At the r2SCAN+rVV10 level, the etch step (*Ge)(*Si)(*SiF)SiF + F(g) → (*Si)(*SiF)SiF2 + *Ge• (F• breaking the Si-Ge back bond, from the Si side; Ge in place of one of the site's Si neighbours) on mono-F-terminated Si(100)-(2×1) (one F bonded to each dimer atom) (1.18 nm² supercell) (remark: its electronic state is in doubt) shows a zero-point correction to the reaction energy (from the separated reactants to the product) of 0.06 eV.
According to DFT-HSE06, a Si dangling bond backed by two Si and one O near the SiO2/Si0.75Ge0.25(001) interface, with the Si0.75Ge0.25 strained to Si (0.7 Å into the Si0.75Ge0.25 from interface 2, total charge 0, reaction: Si-F → bare Si + F in a nearby bond) (remark: one path at one site in one model; not checked against measurements) has a reaction energy (final less initial state) of 2.09 eV.
At the HSE06 + one-dimensional multiphonon theory level, a pair made of a W substitutional on Hf and a Hf-site vacancy in monoclinic hafnia in #14 (net magnetization 1 μB (q = +1), 0 μB (q = 0), metastable geometry for q = 0) (remark: one charge is never the lowest (negative U); the host also self-traps holes; from an extrapolated curve; near or past the s-wave limit, so it only shows fast capture; depends on where the coupling is taken; such values missed their lab check badly, and real capture can be far faster) shows a direct multiphonon capture cross-section at 300 K (hole capture at charge 0) of 2.4e-14 cm², a direct multiphonon capture cross-section at 150 K (hole capture at charge 0) of 2.9e-14 cm², a direct multiphonon capture cross-section at 450 K (hole capture at charge 0) of 2.2e-14 cm², a direct multiphonon capture coefficient at 300 K (hole capture at charge 0) of 1.6e-07 cm³/s and an activation energy of the capture cross-section near 300 K (hole capture at charge 0) of -0.01 eV.
At the DFT-r2SCAN level, I hopping between interstitial positions in rhodium aluminide in #221 (highest saddle point for 3D diffusion, I coordinated by 3 Al and 6 Rh, host Al displaced from lattice sites) shows a Bader charge of I of -0.71 e and a Bader volume of I of 20.2 Å³.
According to HSE06 ΔSCF on r2SCAN+rVV10 geometries, an F atom (bonded to Mo; F-Mo 1.85 Å) of intact adsorbed MoF6 on pristine GaN (10-10) facet (adsorbed at a surface density of 1.01 × 10¹⁴ per cm²) (remark: not checked against measurements; less sure, as electrons probably drifted into a level that the hole pulls down) has a core-level F 1s binding-energy shift (relative to F bonded to Mo in gaseous MoF6) of -4.01 eV.
At the RPBE//rev-vdW-DF2 level, Si2H6 adsorbed on Si-terminated tetragonal WSi2(112) precovered with 12.9 O per nm² (1.24 nm² cell) (remark: the same calculation in rev-vdW-DF2 missed its lab check on clean surfaces; the surface itself rearranges; may include a further rebuilding of the surface; it binds differently on the clean surface) shows a change in adsorption energy from the clean surface (positive if weaker) of 0.05 eV.
At the ωB97M-V//ωB97X-D3(BJ) level, gaseous W(CO)3(py) (name: tricarbonyl(pyridine)tungsten) (remark: not checked against measurements) shows an adiabatic ionization energy of 6.53 eV.
At the PBE0-D3(BJ)/SMD//B3LYP-D4 level, solution-phase oxidation of the Si-Si linkage of SiH3-SiH3 (a molecular cluster representing silicon) by H2SO5 in water (one-step oxidation mechanism, with 3 additional explicit waters, etchant as a preformed complex at 1 M) (remark: this method missed its lab check; the change with temperature is unreliable) shows a log10 of the Eyring rate per bond in s⁻¹ (80 °C, 1 mol/L of preassociated etchant) of -6.0 and a log10 of the Eyring rate per bond in s⁻¹ (130 °C, 1 mol/L of preassociated etchant) of -4.7.
At the r2SCAN molecular dynamics level, one impact of a neutral 50 eV Ar atom on bare MgO(100) (incident along the normal, on a line that passes 1.09 Å from O at the top and 1.11 Å from Mg at the top, slab at 0 K) (remark: not checked against measurements; one trajectory, not a mean) shows an exit angle of the reflected Ar (from the normal) of 5 degrees and a scattering angle of the reflected Ar (from its incident direction) of 175 degrees.
According to r2SCAN+rVV10, the removal of one surface atom as ZrCl4(g) on reorganized form of the bare monoclinic ZrO2 (001) facet after removal of 5.6 O/nm² and addition of 2 Cl in place of each (1.07 nm² supercell) (remark: not checked against measurements; a rebuilt layer, which a real surface needn't reach; an upper bound) has a removal energy (at the easiest site found, with any ligands taken from the surface) of 2.99 eV.
At the RPBE ΔSCF on r2SCAN+rVV10 geometries level, an F atom (bonded to C, and to Ir of the surface) of intact adsorbed CF3 on 0.25 ML O(fcc)/Ir(111)-(2×2) (adsorbed at a surface density of 0.98 × 10¹⁴ per cm²) (remark: its lab check passed, but had no case like this; a bond of the surface opens) shows a core-level F 1s binding energy (from the Fermi level, calibrated to one measured line) of 685.31 eV.
According to DD-PBE0 on HSE06 geometries, In on C's site in C in Fd-3m (charge +1, spin 1, about C3v symmetry, nucleus: C with 4 C at 1.51 to 1.55 Å, 2.27 Å from the atom with the most spin, mean of 3 alike) has an isotropic ¹³C hyperfine coupling a of 9.28 MHz, an axial ¹³C hyperfine coupling b (A∥ = a + 2b) of 2.31 MHz and a net spin on the atom (in its Voronoi cell) of 0.032 electrons.
According to RPBE on rescaled r2SCAN geometries, an unsupported (110) film with a thickness of 1.12 nm, made of tungsten in #229 (5 layers of atoms, upper face decorated with ordered fluorine adatoms at an areal density of 7 nm⁻²) (remark: this method missed its lab check on elements' work functions) has a work function (mean of the top and bottom faces) of 4.83 eV.
At the r2SCAN+rVV10//rev-vdW-DF2 level, MoP(PF3)4(ads) on β-Mo2N(001) (Mo/N-term.) (remark: the same calculation in rev-vdW-DF2 missed its lab check; a pose with a barely broken bond is lower; some starts fell apart, so it may be short-lived) shows a formation energy (against Mo(s), HF(g), PH3(g) and H2(g)) of -12.89 eV.
According to r2SCAN ΔSCF on r2SCAN+rVV10 geometries, a C atom (bonded to 3 H and C) of intact adsorbed Pt(MeCp)Me3 on bare cubic TaN(100), distorted (coverage 0.65 per nm²) (remark: its lab check passed, but had no case like this; the thin slab distorts; the surface is metastable, as it has a lower form; partly dissociated, with a bond stretched by over 18%; the slab is probably too thin, so it may be 0.4 eV off; the hole is probably overscreened in this small cell) has a core-level C 1s binding energy (from the Fermi level, calibrated to one measured line) of 285.82 eV.
According to a mean-field microkinetic model on optB88-vdW//rev-vdW-DF2 (worse than guessing on published processes), Co(0001) surface under thermal ALD of Co with Co2(CO)8, O2 and CH3OH supplied in turn (doses: 10 Pa for 2 s then 100 Pa for 10 s then 100 Pa for 10 s, with 5 s purges) (remark: this model missed its lab check; the model has no sink for the precursor's carbon, so any that stays limits growth; saturation is unsure, as dense layers rebuild the surface) has a lowest temperature of the ALD window (scanned from 50 to 400 °C) of 50 °C.
According to DFT-r2SCAN, an O atom (bonded to 2 In and 1 Ga at 1.84 to 2.17 Å) (the higher in coupling of 2 such) in a-InGaZnO (In:Ga:Zn = 4:1:1) (pristine structure from quench run 6) (remark: such values missed their lab check; a learned potential made the glass) has a quadrupole coupling C_Q of ¹⁷O of 5.91 MHz and a field-gradient asymmetry η of 0.31.
According to r2SCAN+rVV10, the reaction Si-O + H2 → Si-H + H-O of one molecule with one Si-O bond in amorphous Si44O66 cell representing SiOₓ at x = 1.5 (in the reactant complex for cleavage of one typical Si–O bond (length 1.6 Å, Si–O–Si angle 156°, Si center bound to 4 O, departing O to 2 Si)) (remark: the glass is a bond-switching model) has a distance from the attacked Si to the leaving O of 1.61 Å, a distance from the attacked Si to the molecule's attacking H of 3.19 Å, a distance from the molecule's attacking H to the transferred H of 0.74 Å and a distance from the leaving O to the transferred H of 2.94 Å.
According to harmonic transition-state theory on RPBE//rev-vdW-DF2, HCOOH(ads) → HCOO(ads) + H(ads) on Mo(110) at a (CH3)3CN precoverage of 1.7 nm⁻² (supercell area of 1.75 nm²) (remark: any barrier to entering the layer is left out; further bonds break past the saddle) has a log10 of the reaction probability per collision from the gas (300 °C, if the layer doesn't block it) of -1.9.
According to ωB97M-V/C-PCM//B3LYP-D4, Si–N bond cleavage by aqueous HF2⁻ in the silicon nitride cluster model Si(NH2)2(OH)-NHSiH3 (4 additional explicit H₂O, etchant at 1 mol L⁻¹, alternative pathway (associative) rather than the lowest found) (remark: this method missed its lab check; ωB97M-V's Si-N barriers are far below those from measured etch rates) has a Gibbs energy barrier at 25 °C (largest rise from the reactants or any minimum reached first) of 87.1 kJ/mol.
At the r2SCAN-D4/SMD//B3LYP-D4 level, aqueous-phase scission of the tantalum–oxygen bond in TaO(OH)2-OTaO(OH)2 (a molecular model for Ta2O5) by HF (1 further explicit water, [etchant] = 1 M, path with the metal binding the incoming group first) (remark: this method missed its lab check; the metal has fewer neighbors than in many solids, so may react far more easily than its film; the metal may hold too few waters; ωB97M-V's barriers on metals are below measured ones; forms with a further bridge, which can be much lower, were left out) shows a Gibbs energy barrier at 25 °C (largest rise from the reactants or any minimum reached first) of 54.3 kJ/mol and a log10 of the Eyring rate per bond in s⁻¹ (25 °C, 1 mol/L of etchant) of 3.3.
At the rev-vdW-DF2 level, Zr(N(CH3)2)3 adsorbed on Al-terminated D023-ZrAl3(110) (remark: this method missed its lab check) shows a formation energy (against Zr(s), CH4(g), NH3(g) and H2(g)) of 1.91 eV.
According to DFT-r2SCAN, an O atom (bonded to 2 Ga and 1 Zn; 2.86 Å from the defect) at an O vacancy with one H 2.6 Å away (charge -1; as H on metal; the missing O was bonded to 2 In and 2 Zn; the metals nearest to the vacant site are In at 1.6 Å, In at 2.0 Å, Zn at 2.2 Å, Zn at 2.3 Å and Ga at 3.4 Å) in amorphous InGaZnO4 of low density (5.24 g/cm³) (remark: such values missed their lab check; a learned potential made the glass; metals trap two of the electrons, and in HSE06 such forms are almost never as stable as charge +1) has a quadrupole coupling C_Q of ¹⁷O of 4.52 MHz and a field-gradient asymmetry η of 0.72.
At the r2SCAN+rVV10 level, antipolar orthorhombic (Pbca) HfO2 co-doped with 6.25 cat.% Ba and 6.25 cat.% Mo (0 GPa, Hf28Ba2Mo2O64 quasirandom supercell, single configuration) shows an effective coordination number of Ba of 7.1, a mean bond length of Ba of 2.497 Å, an effective coordination number of Hf of 6.6, a mean bond length of Hf of 2.134 Å, an effective coordination number of Mo of 6.3 and a mean bond length of Mo of 1.975 Å.